At the r2SCAN meta-GGA level, an O atom (bonded to 2 In and 1 Ga; 3.56 Å from the defect) at interstitial H (charge +1; as a hydroxyl; nearest metals Ga at 2.4 Å, Zn at 2.6 Å, Ga at 2.6 Å, In at 2.7 Å and In at 2.7 Å) in InGaZnO$_4$ (amorphous, quench rate = 270 K/ps) (remark: such values missed their lab check; a learned potential made the glass) shows a ¹⁷O C_Q of 4.84 MHz and an EFG asymmetry parameter η of 0.26.